r²SCAN+rVV10 run on amorphous InGaZnO4, reaction Ga-O + H2O → Ga-OH + H-O of one molecule with one Ga-O bond, at one 1.84 Å bond picked for a low transition state and for a low product, with the attacked Ga bonded to 4 O, and the leaving O to 2 Ga and 1 Zn at angles of 111° and 123° to the bond (remark: this method missed its lab check on reaction energies; a learned potential made the glass; other bonds change too; the search is unsure in glasses with a metal; the molecule splits at another bond first; the attacked bond doesn't fully break) finished: ΔG of reaction at 25 °C, 1 bar per gas = -0.34 eV, ΔG of reaction at 400 °C, 1 bar per gas = 0.27 eV, ΔG of reaction at 900 °C, 1 bar per gas = 1.05 eV
r²SCAN+rVV10 run on vitreous Hf2Si2O5N2, reaction Si-O + NH3 → Si-NH2 + H-O of one molecule with one Si-O bond, representative site, bond length 1.65 Å, first shell of attacked Si: 2 O + 2 N, first shell of leaving O: 1 Si + 2 Hf at 85° and 133° to the bond (remark: this method missed its lab check on reaction energies; a learned potential made the glass; other bonds change too; the search is unsure in glasses with a metal; includes a lasting rearrangement of the glass) finished: ΔG of reaction at 25 °C, 1 bar per gas = 1.91 eV, ΔG of reaction at 400 °C, 1 bar per gas = 2.58 eV, ΔG of reaction at 900 °C, 1 bar per gas = 3.42 eV